First-principles data

Compound; Space group; Case; Method; Remark; Result; experiment
SRO (SrRuO₃); I4/mcm, no. 140; biaxial ε∥ = +2.25%, (001) plane; PET-OMat-S (machine-learned potential); -; "strain energy 8.781 meV/atom; direction-averaged in-plane stress σip (positive for tension) 4.694 GPa"; -
Al2AsSb; P3m1; -; HSE06@PBE; -; theoretical direct gap Eg,dir 1.068 eV; -
yttrium(III) selenide (Y₂Se₃); Pnma, no. 62; (001) biaxial strain, ε∥ = +2%, ε⊥ = 0; rev-vdW-DF2; -; "nearest-neighbor distance averaged over all atoms 2.930 Å; shortest bond length from Y to its first coordination sphere 2.902 Å; maximum distance from Y to its first-shell neighbors 3.026 Å"; -
ordered Si₂Ge₀.₅Sn₀.₅C; Pm, no. 6; Pm-type order, 57% pairs of dissimilar atoms; LDA; -; density of states within about 0.4 eV of the Fermi energy 0.166 states/eV per atom; -
Ba2ZrTiSe6; Pmm2; -; PET-OMat-S (machine-learned potential); -; volume per atom 28 A^3/atom; -
BiSbO₂Te₂; Cmmm, no. 65; -; PBE; -; theoretical band-gap energy 0.0 eV; -
R-niobium pentoxide; -; biaxial ε∥ = -2%, (001) plane; PBE; doubtful: the pseudopotential, basis or grid may have caused an error; "maximum distance from Nb to its first-shell neighbors 2.365 Å; lattice strain Δd/d0 of the (001) planes 1.909 %"; -
In6AlAs5Sb2; Cm; +1% uniaxial strain along [010], other dimensions held; PBEsol; -; "nearest-neighbor distance averaged over all atoms 2.623 Å; shortest bond length from Sb to its first coordination sphere 2.675 Å; maximum distance from Sb to its first-shell neighbors 2.814 Å"; -
SrCu2O3; Cmmm; -; PET-OMat-S (machine-learned potential); without LO-TO splitting; highest optical phonon frequency at Γ 577 cm-1; -
Sn₂AgAu₂; I4₁/amd, no. 141; -; SevenNet-0 (machine-learned potential); -; volume per atom 23 A^3/atom; -
ordered In₀.₅Ga₀.₂₅Al₀.₂₅N; P1, no. 1; P1-type order, 56% pairs of dissimilar atoms; PBEsol; -; energy difference ΔE with respect to the Cm ordered configuration 0.266 meV/atom; -
Ga2InAlAs4; P3m1; -; PBEsol; -; volume per atom 24 A^3/atom; -
Au₂PtAg; P6̄m2, no. 187; -; EAM (force field); -; volume per atom 17 A^3/atom; -
AlZn₂V; P4/mmm, no. 123; biaxial ε∥ = -1%, (100) plane; PBE; -; volume per atom 14 A^3/atom; -
Al₂GaBN₄; Pmm2, no. 25; -; rev-vdW-DF2; -; me* 0.34 m_0; -
D03 AlCu₃; -; -; r2SCAN; -; "density of states within about 0.2 eV of the Fermi energy 0.255 states/eV per atom; average Fermi velocity 12.32 10⁵ m/s; arithmetic mean of the Voigt and Reuss shear moduli 43.42 GPa; isotropic Young's modulus in the Voigt–Reuss–Hill (VRH) scheme 118.9 GPa; second-order elastic constant C11 159.7 GPa; second-order elastic constant C12 148.1 GPa"; AlCu3 (bcc, Im-3m): Young's modulus = 81.4 GPa (polycrystal, 873 K)